formula, symmetry, system, theory, remark, result
chalcopyrite CuAlSe₂, -, under biaxial strain of +1.5% in the (100) plane, MACE-MPA-0 (machine-learned potential), -, "energy relative to the unstrained cell 2.287 meV/atom; mean in-plane stress, positive in tension 1.079 GPa"
CoIrPt4Al8, C2/m, -0.8% biaxial strain in the (010) plane, r²SCAN, -, longest distance from Co to its first shell of neighbours 2.940 Å; strain normal to the (010) plane 0.593 %
CrMoN₂, No. 123, P = 6 GPa, HSE03, "doubtful: the run may have ended in a false, metastable or unconverged electronic or spin state", net magnetic moment 0.3 μB/atom
Ge₆STe₅, No. 12, -, MACE-MPA-0 (machine-learned potential), -, formation energy -0.1 eV/atom